{"compound": "B2NbNi", "space_group": "Pnma, #62", "method": "DFT-HSE06", "density of states within about 0.4 eV of the Fermi level [states/eV per atom]": 0.265}
{"compound": "Nb14SnZn", "space_group": "P4/mmm, #123", "system": "tantalum at the niobium position (site 1 of 5), 1 in 28", "method": "DFT-r2SCAN", "density of states within about 0.4 eV of the Fermi level [states/eV per atom]": 1.018}
{"compound": "HfTiN", "space_group": "C2/m", "system": "neutral Ti-on-Hf antisite, 36-atom cell", "method": "DFT-r2SCAN", "density of states within about 0.4 eV of the Fermi level [states/eV per atom]": 0.637}
{"compound": "As4La2MnPt3", "space_group": "P-4m2, #115", "system": "neutral arsenic vacancy (site 3 of 3), 30-atom cell", "method": "r2SCAN+rVV10", "remark": "not the ground state", "density of states within about 0.4 eV of the Fermi level [states/eV per atom]": 0.368, "spin polarisation near the Fermi level [%]": -4.52, "net spin moment of the cell [μB]": 13.21, "largest spin moment on one atom [μB]": 4.187}
{"compound": "Au3BiSr4", "space_group": "I4/mmm, #139", "method": "WC", "density of states within about 0.4 eV of the Fermi level [states/eV per atom]": 0.514}
{"compound": "FeK2O6Ti", "space_group": "P4mm, #99", "system": "neutral oxygen vacancy (next to 1 Ti), 40-atom cell", "method": "DFT-PBEsol", "density of states within about 0.4 eV of the Fermi level [states/eV per atom]": 0.266, "spin polarisation near the Fermi level [%]": 9.93, "net spin moment of the cell [μB]": 12.15, "largest spin moment on one atom [μB]": 2.899}
{"compound": "IrLi2Si3", "space_group": "P63/mmc, #194", "system": "neutral silicon-on-lithium antisite defect, 36-atom cell", "method": "AM05", "density of states within about 0.4 eV of the Fermi level [states/eV per atom]": 0.195}
{"compound": "NbBSe", "space_group": "R-3m", "method": "optB88-vdW", "remark": "doubtful", "density of states within about 0.4 eV of the Fermi level [states/eV per atom]": 0.203}